DFT results

Q: What does PET-MAD-S 1.6 (machine-learned potential) give for Rb2LaBiTe4 (P2/m) (remark: without LO-TO splitting)?
A: The highest Γ-point phonon frequency is 135 1/cm.